crystal, case, functional, remark, "log10 k_b (s⁻¹ per site, unit coverages) at 300 °C", log₁₀ of the surface reaction probability per collision from the gas phase at 300 °C
"detachment of acac from SiH3 in SiH3OC(CH3)(CHC(CH3)(O))* on Mo(111), with both fragments remaining adsorbed", acac: acetylacetonate, harmonic transition-state theory on RPBE//rev-vdW-DF2, "it probably has a faster way to split; only an estimate, as no saddle converged", -2.1, 0.0